Calculated properties

compound; functional; remark; result
Ta(CH3)3Cl on Al-terminated Al3Ta(110); rev-vdW-DF2; -; "shortest bond from adsorbate Ta to surface Ta 2.66 angstrom; shortest Ta-Al distance (adsorbate Ta, surface Al) 2.77 angstrom; shortest C-Al distance (adsorbate C, surface Al) 2.18 angstrom; shortest Cl-Al distance (adsorbate Cl, surface Al) 2.46 angstrom; longest Ta–C bond in the adsorbed species 2.40 angstrom; tantalum–chlorine bond length in the adsorbate 2.52 angstrom"
Ta(NH)Br5/ε-TaN(10-11) (N-terminated surface); rev-vdW-DF2; some starts fell apart, so it may be short-lived; "shortest bond from adsorbate Ta to surface Ta 3.33 angstrom; shortest Br-Ta distance (adsorbate Br, surface Ta) 2.57 angstrom; shortest N-Ta distance (adsorbate N, surface Ta) 2.11 angstrom; longest Ta–Br bond in the adsorbed species 2.82 angstrom; tantalum–nitrogen bond length in the adsorbate 2.06 angstrom; nitrogen–hydrogen bond length in the adsorbate 1.03 angstrom"